[r²SCAN] rhombohedral BeHgZn2S4 (#160): E_form = -0.79 eV atom⁻¹
[GGA-PBEsol] hexagonal Li6AsBi (#187): E_form = -0.61 eV atom⁻¹
[r²SCAN] Cd3Mg3S2Se4 (P-3m1): E_form = -1.08 eV atom⁻¹
[MACE-MPA-0 (machine-learned potential)] tetragonal LaRh2B2N (#139): E_form = -1.02 eV atom⁻¹
[PET-OMAD-S+D3(BJ) (machine-learned potential)] trigonal Al4Se3SCl4 (#156): E_form = -1.17 eV atom⁻¹
[WC] tetragonal CuAl2PS2 (#119): E_form = -0.75 eV atom⁻¹
[PET-OMat-S (machine-learned potential)] monoclinic Cu2NiSiSe2Te2 (#5): E_form = -0.16 eV atom⁻¹
[OFR2] Ti3Ru4Ir (R-3m) (remark: doubtful: it includes the strain energy of another functional's geometry): E_form = -0.47 eV atom⁻¹
[SevenNet-0 (machine-learned potential)] orthorhombic Nb2NiSi2 (#71): E_form = -0.68 eV atom⁻¹
[r²SCAN] tetragonal SrSn4 (#139): E_form = -0.23 eV atom⁻¹
[HSE] tetragonal Ta3Cu2 (#139): E_form = 0.04 eV atom⁻¹
[PET-OMat-S (machine-learned potential)] trigonal LiInAs (#164): E_form = -0.44 eV atom⁻¹
[optB88-vdW] orthorhombic Pb3Si3Ge2 (#25): E_form = 0.31 eV atom⁻¹
[r²SCAN] monoclinic Mg2La2CuAgP4 (#8): E_form = -1.05 eV atom⁻¹
[r2SCAN+SOC] tetragonal LiSrP (#129): E_form = -1.15 eV atom⁻¹
[HSE] monoclinic HgGa2PbCl4 (#12): E_form = -0.80 eV atom⁻¹